HSE predicts that orthorhombic BaGa₂Te₂S₂ (Cccm) has a calculated least direct gap of 2.23 eV, a calculated band gap with spin-orbit coupling of 2.08 eV and a calculated least direct gap with spin-orbit coupling of 2.20 eV.
HSE predicts that monoclinic LiTlCdO₃ (P2₁/m) has a calculated least direct gap of 1.45 eV, a calculated band gap with spin-orbit coupling of 1.45 eV and a calculated least direct gap with spin-orbit coupling of 1.45 eV.
r2SCAN+rVV10 gives triclinic C₄H₁₀BClN₂O (P1̄) a calculated least direct gap of 5.60 eV.
r2SCAN+rVV10 gives tetragonal Rb₂Yb₂BiP (P4mm) a calculated least direct gap of 0.22 eV and a calculated band gap with spin-orbit coupling of 0.00 eV.
HSE gives MFM-300(V(IV)) (C₁₆H₆O₁₀V₂) a calculated least direct gap of 2.12 eV.
r2SCAN+U predicts that orthorhombic CsFeBP₃O₁₁ (Pnma) has a calculated least direct gap of 3.00 eV.
HSE gives Rb7H5Se (Cmcm) a calculated least direct gap of 3.07 eV and a calculated band gap with spin-orbit coupling of 3.04 eV.
HSE predicts that cubic Rb₂NaCrCl₆ (Fm3̄m) has a calculated least direct gap of 3.90 eV.
HSE gives K2Mn(OH)6 (R-3) a calculated least direct gap of 4.67 eV.
HSE gives orthorhombic Sr₂YCu₂AlO₇ (Ima2) a calculated least direct gap of 3.47 eV.
r2SCAN+rVV10 gives LaPoCl (P4/nmm) a calculated least direct gap of 0.77 eV and a calculated band gap with spin-orbit coupling of 0.11 eV.
HSE gives monoclinic ordered Cs₀.₅Rb₁.₅TlF₃ (C2/m) a calculated least direct gap of 5.35 eV, a calculated band gap with spin-orbit coupling of 5.08 eV and a calculated least direct gap with spin-orbit coupling of 5.11 eV.